Calculated properties

## TlCu3S2(100) surface in #12, 13.3 Å film
HSE06 results
E_vac − E_CBM: 3.46 eV

## MgGeF4 in #1, isolated sheet, 1 layer
HLE16 results
E_vac − E_CBM: 2.12 eV

## Sr2NiO3Cl, (100) film, about 8 Å thick, with V for the outermost Ni
LDA results
E_vac − E_CBM: 3.23 eV

## MgCdS2(100) surface in #33, 7.1 Å film
HSE06 results
E_vac − E_CBM: 3.46 eV

## Li2CaBr4(110) surface in #12, 16.2 Å film
HSE06 results
E_vac − E_CBM: 2.18 eV

## CrGaSe3 in Cmc21, sheet, 2 layers
r2SCAN+rVV10 results
E_vac − E_CBM: 5.02 eV

## Pb7S2Se2Te3(100) surface in #2, 8.9 Å film
HISS+SOC results
E_vac − E_CBM: 4.38 eV

## HfTiV2O8, (100) slab, about 10 Å thick (on the ordered crystal's own axes)
HSE06 results
remark: doubtful
E_vac − E_CBM: 6.02 eV